Simulation summary

compound & case & functional & remark & decadic logarithm of the unimolecular rate constant in s⁻¹ for barrier crossing at 400 °C & decadic logarithm of the unimolecular rate constant in s⁻¹ for barrier crossing at 600 °C & decadic logarithm of the unimolecular rate constant in s⁻¹ for barrier crossing at 800 °C & decadic logarithm of the unimolecular rate constant in s⁻¹ for barrier crossing at 1000 °C \\
\hline
otherwise H-terminated Si(110) & reaction SiCl3* + H* → SiCl2* + HCl(g) (elimination from an adsorbed fragment; the group's Cl leaves with the other site's H, and its Si atom bonds to that site) at two bonded surface atoms (Ge-SiCl3 and Ge-H), computational cell spanning 1.25 nm^2 & transition-state theory on rev-vdW-DF2//r2SCAN+rVV10 & not checked against measurements; the saddle may be that of another motion & -2.9 & 1.1 & 3.6 & 5.3 \\